Simulation summary

Calculations on Tutton's salt Rb2Ni(SO4)2·6H2O with r2SCAN+U yield a magnetization M of 0.06 μB/atom. With r2SCAN+U+rVV10, we obtain for LiTi3Cl8 (Cm) a magnetization M of 0.00 μB/atom. Calculations on LaCoZnGa2 (P4/mmm) with DFT (r2SCAN) yield a magnetization M of 0.00 μB/atom. With DFT (r2SCAN), we obtain for VRhPdAu (P4mm) a magnetization M of 0.00 μB/atom. Calculations on TlCoGaO4 (Imma) with r2SCAN+U yield a magnetization M of 0.00 μB/atom. With DFT (r2SCAN), we obtain for AmS2 (P21/c) a magnetization M of 2.00 μB/atom. Calculations on langbeinite-type K2Ni2(SO4)3 with r2SCAN+U yield a magnetization M of 0.00 μB/atom. With DFT (r2SCAN), we obtain for VRh2Cu (Pmmn) a magnetization M of 0.00 μB/atom. With r2SCAN+U, we obtain for PbFeF5 (C2/c) a magnetization M of 0.00 μB/atom. Calculations on FeRh4Ge2 (R-3m) with DFT (r2SCAN) yield a magnetization M of 0.62 μB/atom. Calculations on Sr2FeO3Br (P4/nmm) with r2SCAN+U+rVV10 yield a magnetization M of 0.00 μB/atom. With r2SCAN+rVV10, we obtain for Th2PuSe3 (P-3m1) a magnetization M of 0.00 μB/atom. Calculations on ScMnPdPt (Pmmm) with DFT (r2SCAN) yield a magnetization M of 0.00 μB/atom. Calculations on La2Y5Sc2 (P-1) with DFT (r2SCAN) yield a magnetization M of 0.00 μB/atom. Calculations on Ti2FeNiIr2In2 (P-4m2) with DFT (r2SCAN) yield a magnetization M of 0.00 μB/atom. With DFT (r2SCAN), we obtain for Sc2TiSnN (P4/mmm) a magnetization M of 0.00 μB/atom. With DFT (r2SCAN), we obtain for Ti4CuGaC2 (P-6m2) a magnetization M of 0.07 μB/atom. With DFT (r2SCAN), we obtain for Zr2Co2Al (Immm) a magnetization M of 0.00 μB/atom. Calculations on V15MoFe4 (P4/mmm) with DFT (r2SCAN) yield a magnetization M of 0.05 μB/atom. With DFT (r2SCAN), we obtain for Ba8RhAu2Zn (P2/m) a magnetization M of 0.00 μB/atom. With DFT (r2SCAN), we obtain for Ni12CuAl3 (P4/mmm) a magnetization M of 0.30 μB/atom. With DFT (r2SCAN), we obtain for K4AuO4 (I4/m) a magnetization M of 0.11 μB/atom. With DFT (r2SCAN), we obtain for CoPd2Cu (R3m) a magnetization M of 0.62 μB/atom. With r2SCAN+rVV10, we obtain for CaRuF6 (C2/m) a magnetization M of 0.00 μB/atom.